With optB86b-vdW, we obtain for a bilayer of boron phosphide on WSSe (Se-W-S from the bottom) midway between AbA Bc and AbA Ca stacking (registry given bottom first, anions in caps, strained to a shared lattice constant a) (remark: not checked against measurements; sensitive to the choice of valence shells) an energy referenced to the AbA Bc stacking configuration of 26.73 meV per unit cell and a vertical distance between the nearest atomic planes of adjacent layers of 3.453 Å.